Calculated properties

r²SCAN+rVV10 with HSE06 band edges predicts that barium sulfide (100) [Fm-3m] on a NaMgAs(001) [P4/nmm] substrate has a valence band offset ΔE_v (positive if lower in NaMgAs) of -1.18 eV and a conduction band offset ΔE_c (positive if lower in NaMgAs) of 0.130 eV.
r²SCAN+rVV10 predicts that YNiSb(110) [F-43m] on top of zinc telluride (110) [F-43m] has a W_sep of 1.58 J m⁻², a d_min (film–substrate) of 2.64 Å and an interfacial dipole energy of -0.284 eV.
r²SCAN+rVV10 with HSE06 band edges predicts that HZO(001) [P21] [ferroelectric hafnia (100)] on a manganese(II) fluoride (100) [P42/mnm] substrate has a valence band offset ΔE_v (positive if lower in MnF2) of -1.49 eV and a conduction band offset ΔE_c (positive if lower in MnF2) of -0.590 eV.
HSE06 with r²SCAN's spin-orbit shift gives WTe2 on Mo0.75W0.25S2 a computed bandgap of Mo0.75W0.25S2 of 2.06 eV and a computed bandgap of WTe2 of 1.14 eV.